[BEEF-vdW on rescaled rev-vdW-DF2 geometries] atomic B on the stepped Ir(211) surface, 1.4 B atoms/nm², most stable site (remark: the same calculation in rev-vdW-DF2 missed its lab check on pure metals): boron adsorption energy ΔE_ads referenced to BH3(g) − 3/2 H2(g) (negative values are exothermic) = -1.89 eV